First-principles data

Task: estimate the ωB97M-V//ωB97X-D3(BJ) result for the reaction GaH2(NH2)(g) → GaH(NH2)(g) + H(g) (remark: not checked against measurements).
Answer: bond dissociation energy at 0 K 3.47 eV

Task: estimate the PBE0-D3(BJ)//ωB97X-D3(BJ) result for the gas-phase dissociation AlMe2(NEtMe) → AlMe(NEtMe) + CH3 (remark: not checked against measurements).
Answer: bond dissociation energy at 0 K 3.42 eV

Q: What does B2GP-PLYP-D3(BJ)//ωB97X-D3(BJ) give for the reaction GeBrI(g) → GeI(g) + Br(g) (remark: not checked against measurements)?
A: The bond dissociation energy at 0 K is 3.36 eV.

Q: What does B2GP-PLYP-D3(BJ)//ωB97X-D3(BJ) give for the gas-phase dissociation Rh(acac)(CO) → Rh(CO) + acac (acac: acetylacetonato) (remark: not checked against measurements)?
A: The bond dissociation energy at 0 K is 3.50 eV.